[DD-r²SCANH with spin-orbit coupling] Rb3Lu(PO4)2 in P-3m1: energy by which the lowest direct gap exceeds the band gap with the DD-r2SCANH functional = 0.19 eV
[r²SCAN+U] Tl2Mn(PO4)2(OH)2 in P2_1/c: volume per atom = 12 A^3/atom
[r2SCAN meta-GGA] sodium barium nitride (Na4Ba3N) in P6_3/m: volume per atom = 43 A^3/atom
[r²SCAN+rVV10] titanium vanadium oxide (TiVO4) in P2_1: calculated density = 4.45 g/cm³, E_hull (compound itself excluded from the hull) = 20 meV atom⁻¹, cohesive energy of the solid = 6.55 eV atom⁻¹
[r2SCAN meta-GGA] scandium cobalt germanide (Sc2CoGe2) in C2/m: maximum local magnetic moment = 0.97 μ_B, magnetization = 0.00 T, magnitude of the spin polarization at the Fermi level = 0.0 %, E(lowest non-FM order) − E(FM) = -7 meV per magnetic atom
[r2SCAN meta-GGA] Cu2(PO4)F in C2/c: magnetic moment = 0.0 μB per atom
[r²SCAN+U] lead iron niobium oxide (Pb2FeNbO6) in Amm2: maximum local magnetic moment = 3.88 μ_B, magnetization = 0.00 T, E(lowest non-FM order) − E(FM) = -244 meV per magnetic atom; vs experiment: PbFe0.5Nb0.5O3 (alloy, rhombohedral perovskite, R3): ordered moment 2.55 μB (polycrystal, for Fe, 4.2 K, neutron diffraction)
[r²SCAN+U] nickel manganese oxide (NiMn2O4) in Fdd2: calculated density = 5.13 g/cm³, E_hull (compound itself excluded from the hull) = 68 meV atom⁻¹